First-principles data

Task: estimate the DFT-HSE06 result for chalcopyrite CuBSe2 [I-42d] (at 6 GPa).
Answer: relative volume variation -5.444 %